Computed values

At the LDA level, GaN$_{4}$SbSi (space group No. 146) shows a harmonic mean of the directional hole effective masses of 1.313 m_0. According to r2SCAN, Nb2WMoCo8 (space group P3m1) (remark: doubtful: a missing or small moment may come from starting with too little spin, or none) has an elastic modulus C$_{33}$ of 464.5 GPa and an elastic modulus C$_{44}$ of 92.44 GPa.